Computed values

| Compound | Space group | System | Theory | Remark | Result |
|---|---|---|---|---|---|
| HfO4Ta | P4/nmm, no. 129 | at p = 10 GPa | r2SCAN meta-GGA | doubtful: the average over energy may be far from the value at the Fermi level itself, and can even change the other way | density of states within about 0.4 eV of the Fermi level 0.638 states/eV per atom |
| CoNbPt2 | P4/mmm, no. 123 | - | SCAN+rVV10 | - | density of states within about 0.2 eV of the Fermi level 0.388 states/eV per atom; mean Fermi velocity 3.091 10⁵ m/s |